First-principles data

[r2SCAN meta-GGA] hafnium zirconium titanium nitride Hf4Zr2TiN7 [R3m, rhombohedral]: lattice constant a = 3.185 Å, lattice constant c = 54.76 Å
[r2SCAN meta-GGA] strontium bismuth oxide SrBiO3 [C2/c, monoclinic], As_Bi (site 2 of 2), 1-in-8 replacement: substitution energy = -0.90 eV
[r2SCAN+rVV10] lanthanum yttrium titanium oxide LaYTiO5 [P1, triclinic], neutral V_Ti, calculated in a cell of 32 atoms (remark: doubtful): calculated widest gap near the Fermi level = 1.519 eV
[r2SCAN+SOC] Nb2Al intermetallic [I4/mcm, tetragonal], Zn_Al, 1-in-16 replacement: density of states within about 0.4 eV of the Fermi level = 0.660 states/eV per atom
[r2SCAN+D3(BJ)+SOC] ZnBi2F12 [P-1]: formation energy = -2.05 eV/atom
[HSE06 hybrid DFT] vanadium carbide V4C3 [Cmmm, orthorhombic], neutral C_i, supercell of 28 atoms, under carbon-rich conditions (remark: doubtful: it includes the strain energy of another functional's geometry): formation energy = -1.03 eV
[r2SCAN meta-GGA] Lu2Ni2In [P4/mbm], (100) surface, 3.6 Å film: surface energy = 1.45 J/m2
[mBEEF] tin silicide SnSi7 [P21/m, monoclinic]: density of states within about 0.4 eV of the Fermi level = 0.123 states/eV per atom
[r2SCAN-L] yttrium aluminum carbide Y5Al3C4 [P4/mbm, tetragonal], Si_C (next to 1 Al), 1-in-16 replacement (remark: doubtful: it includes the strain energy of another functional's geometry): substitution energy = 1.97 eV
[HSE06 hybrid DFT] Pd5Zn4Al intermetallic [P4/mmm, tetragonal], (110) surface, 6.6 Å thick film (remark: doubtful: it includes the strain energy of another functional's geometry): surface energy = 1.22 J/m2
[HSE06+D3(BJ)] CoN2O2I [Pnma, orthorhombic], S_N (site 1 of 2), 1-in-16 replacement: net spin moment of the cell = 1 μB
[PBEsol+U] H2MnPCO6 [C2/m, monoclinic], Pt_Mn, 1-in-4 replacement: net spin moment of the cell = 17 μB, largest spin moment on one atom = 4.706 μB
[r2SCAN meta-GGA] titanium tungsten aluminum carbide Ti3W3Al2C4 [P3m1, trigonal], Mo_Ti (site 3 of 3), with 11.1% molybdenum: lattice constant a = 3.016 Å, lattice constant c = 18.80 Å, mean distance from the doped site to its 6 nearest neighbours = 2.180 Å, change in volume per atom = -0.146 %
[optB88-vdW] barium rhodium bismuth oxide Ba3Rh2BiO9 [P-3m1, trigonal], neutral C_i, calculated in a cell of 30 atoms: net spin moment of the cell = 2.002 μB, largest spin moment on one atom = 0.641 μB
[r2SCAN meta-GGA] Sc2NbSi2 [P4/mbm], W substituting for Sc, 1 in 12: lattice constant a = 6.862 Å, lattice constant c = 3.729 Å, mean distance from the doped site to its 6 nearest neighbours = 2.705 Å, change in volume per atom = -2.160 %
[GGA-PBEsol] ytterbium silicide YbSi3 [I4/mmm, tetragonal], neutral H_i, calculated in a cell of 64 atoms: density of states within about 0.4 eV of the Fermi level = 0.711 states/eV per atom
[HSE06 hybrid DFT] cubic indium germanate, Re_In, 1-in-8 replacement (remark: doubtful): calculated widest gap near the Fermi level = 2.311 eV; vs experiment: undoped In2Ge2O7 (C2/m): band gap 4.43 eV
[PET-OMat-S (machine-learned potential)] Ti3Ta2NbRu6 intermetallic [P-3m1, trigonal], neutral Ta_Ru (next to 4 Ta and 4 Ti), 36 atoms per supercell, pure elements as reference: formation energy = 0.36 eV
[r2SCAN meta-GGA] Cu2Au2NiCo3N2 [Fmmm, orthorhombic]: density of states within about 0.4 eV of the Fermi level = 0.360 states/eV per atom, spin polarisation near the Fermi level = -40.73 %, largest spin moment on one atom = 1.647 μB, energy of mixing from Ni2AuCuN and Co2AuCuN in the P4/mmm structure = -2.210 meV/atom
[HSE03+SOC] TiNbMo [P3m1]: calculated band gap = 0.00 eV
[r2SCAN meta-GGA] scandium gallium aluminum nitride Sc2GaAl3N6 [P3m1, trigonal], neutral V_N (site 3 of 6), calculated in a cell of 48 atoms: mean outward shift of the defect site's first shell of neighbours = 0.030 Å, largest shift of a host atom = 0.038 Å
[HSE06 hybrid DFT] hafnium zinc nitride Hf3Zn3N [Fd-3m, cubic], Nb_Hf, 1-in-12 replacement: density of states within about 0.4 eV of the Fermi level = 0.453 states/eV per atom
[BEEF-vdW] Sc3ZnGa2 intermetallic [P4/mmm, tetragonal]: density of states within about 0.4 eV of the Fermi level = 0.615 states/eV per atom
[r2SCAN meta-GGA] yttrium palladium boride Y2Pd6B [R-3m, rhombohedral], (0001) surface, 9.3 Å thick film: work function = 4.36 eV